{"formula": "Pb4O2SBr2", "sg": "C2/m", "xc": "r2SCAN+rVV10", "valence-band separation E_v1 − E_v2 [eV]": 0.54}
{"formula": "C14H11ClN2O", "sg": "P-1", "xc": "r2SCAN+rVV10 shifted to the HSE06 gap", "long-wavelength index of refraction": 1.82, "clamped-ion dielectric permittivity ε(∞)": 3.32, "n(589 nm)": 1.88, "birefringence in the long-wavelength limit": 0.239, "589 nm birefringence": 0.279, "ν_d": 20}
{"formula": "Fr2NiO2", "sg": "I4/mmm", "xc": "r2SCAN+U+rVV10", "valence-band separation E_v1 − E_v2 within the VBM spin channel [eV]": 0.00}
{"formula": "TaRh3Zn2", "sg": "P4/mmm", "xc": "r²SCAN", "density of states at the Fermi level [per eV per atom]": 0.29}
{"formula": "Nb4AuC2As", "sg": "P-6m2", "xc": "r²SCAN", "mean net atomic charge of Nb from Bader analysis [e]": 1.50, "mean net atomic charge of Au from Bader analysis [e]": -1.11, "mean net atomic charge of C from Bader analysis [e]": -1.90, "mean net atomic charge of As from Bader analysis [e]": -1.11}
{"formula": "MgZr4Zn", "sg": "P4/mmm", "xc": "r²SCAN", "abs(C_Q) for Zn [MHz]": 2.93, "highest nuclear quadrupole resonance frequency of zinc [MHz]": 0.879}
{"formula": "Ca2AgIrO6", "sg": "P1", "xc": "r²SCAN", "mean Ag Bader volume [Å3]": 15.6, "mean Ca Bader volume [Å3]": 12.0, "mean Ir Bader volume [Å3]": 10.7, "mean O Bader volume [Å3]": 13.2}
{"formula": "BaAu4Sn4", "sg": "C2/m", "xc": "r²SCAN", "total DOS at the Fermi energy calculated with SOC [per eV per atom]": 0.45}
{"formula": "Fe2PaHfO8", "sg": "I-4m2", "xc": "r2SCAN+U", "atomic volume [Å3/atom]": 12.7}
{"formula": "BaHfZnAs3", "sg": "P2_1/m", "xc": "r2SCAN+rVV10", "R(450 nm) [%]": 32, "R(550 nm) [%]": 36, "R(633 nm) [%]": 39, "R(650 nm) [%]": 39}
{"formula": "GdOI", "sg": "P4/nmm", "xc": "r2SCAN+rVV10 shifted to the HSE06 gap", "refractive index at 589 nm (E ⊥ c)": 2.20, "refractive index for 589 nm light polarised parallel to the c-axis": 2.09}
{"formula": "Na3Eu3Bi2Sb", "sg": "P-62m", "xc": "r2SCAN+rVV10", "energy above the convex hull [meV/atom]": 2, "atomisation energy per atom [eV per atom]": 2.95, "density ρ [g/cm^3]": 6.31, "formation enthalpy with spin-orbit coupling [eV per atom]": -0.885}
{"formula": "La3SnO", "sg": "Cmmm", "xc": "r2SCAN+rVV10", "L* value": 76, "CIELAB a*": 0.00, "b* (CIELAB color)": 4, "C*_ab": 4}
{"formula": "CuFe2V3O12", "sg": "P-1", "xc": "r2SCAN+U", "compression modulus [GPa]": 78}
{"formula": "Li2CaHfCl8", "sg": "P-1", "xc": "r2SCAN+rVV10", "abs(C_Q) for Ca [MHz]": 2.90, "highest nuclear quadrupole resonance frequency of calcium [MHz]": 0.568, "EFG V_zz (Hf) [×10²¹ V/m²]": 16.1, "EFG asymmetry (Hf)": 0.57, "abs(C_Q) for Hf [MHz]": 1313, "highest nuclear quadrupole resonance frequency of hafnium [MHz]": 272}
{"formula": "BaIr12B6", "sg": "R-3m", "case": "Mössbauer hyperfine parameters of 193Ir", "xc": "r²SCAN", "mean isomer shift δ with respect to metallic iridium [mm/s]": -0.36}